{"compound": "RbKNaTiOF5", "space_group": "Imm2, orthorhombic", "method": "AM05", "remark": "doubtful: the cell and its end members may not have kept one structure", "mixing energy relative to K2NaTiOF5 and Rb2NaTiOF5 in the I4mm structure [meV/atom]": 1.299}